[LDA] Nb2MoN3 (space group Cmcm), (100) surface plane, 8.8 Å thick film: density of states within about 0.2 eV of the Fermi level = 0.617 states/eV per atom
[PBE] TiHfCN (space group R3m), (11-20) surface plane, 6.3 Å thick film (remark: doubtful): density of states within about 0.2 eV of the Fermi level = 0.414 states/eV per atom
[r2SCAN] ordered Ta0.5Nb0.5As0.5P0.5 (space group Imm2), (010) surface plane, 5.1 Å thick film: density of states within about 0.2 eV of the Fermi level = 0.858 states/eV per atom
[r2SCAN] Mn2B (dimanganese boride) (space group I4/mcm) (remark: doubtful): density of states within about 0.2 eV of the Fermi level = 0.834 states/eV per atom
[r2SCAN] fcc aluminum, (111) surface plane, 11.7 Å thick film: density of states within about 0.2 eV of the Fermi level = 0.465 states/eV per atom
[PBE] PtNiS2 (space group R3m), two-dimensional crystal, number of layers: 2: density of states within about 0.2 eV of the Fermi level = 0.590 states/eV per atom
[PBE] β-brass (CuZn) (space group Pm-3m), (110) surface plane, 8.4 Å thick film: density of states within about 0.2 eV of the Fermi level = 0.367 states/eV per atom
[PBE] NiAs-type SnCu (space group P63/mmc): density of states within about 0.2 eV of the Fermi level = 0.329 states/eV per atom, mean Fermi velocity = 11.57 10⁵ m/s